First-principles data

Rb7K5O6 (space group Amm2, #38)
functional: r2SCAN+rVV10
formation enthalpy: -1.08 eV per atom

HfMn4P2 (space group P4_2/mnm, #136)
functional: r2SCAN
magnetic moment: 0.00 μB/atom